Q: What does PBEsol on HSE06 geometries give for a complex of interstitial C and interstitial F in silicon-I (charge 0, spin 1/2, about Cs symmetry, nucleus: Si with 4 Si at 2.32 to 2.36 Å, 3.29 Å from the atom with the most spin, mean of 2 alike) (remark: sensitive to the k-mesh; the isotropic part lacks core polarization)?
A: The A_iso(²⁹Si) is -19.3 MHz and the anisotropic part b of the silicon-29 hyperfine interaction (where A∥ = a + 2b) is -4.05 MHz.